At the GW (G0W0 from r2SCAN) level, AgBO2 (space group Cc, no. 9) shows a computed minimum direct band gap of 3.297 eV.